Calculated properties

DFT-r2SCAN predicts that a neutral Hf vacancy (6-fold site) in Zr3Hf3N8 (Imm2) (28-atom cell) has a maximum local spin moment of 0.461 μ_B.